| formula | space group | case | theory | remark | result |
|---|---|---|---|---|---|
| GaPSe4 | P-42c | Te substituting for Se, 1 in 32 | r2SCAN+D3(BJ) | - | cell length a 6.121 angstrom; unit cell dimension c 8.910 angstrom; ⟨d⟩ from the doped site to its 2 NNs 2.528 angstrom; volume change per atom 0.900 % |
| cubic MgCd3S4 | P-43m | - | PBEsol | - | compression modulus 61 GPa |
| monoclinic RhPoBr | C2/m | free-standing 2D crystal, 2 layers | HSE06+D3 | - | theoretical VBM–CBM gap 1.66 eV |
| (100)-oriented orthorhombic VBiO3 surface | Pnma | 8.4 Å film | HSE06 | doubtful: this k-mesh is coarse for a metal | valence band maximum below the vacuum level 5.07 eV |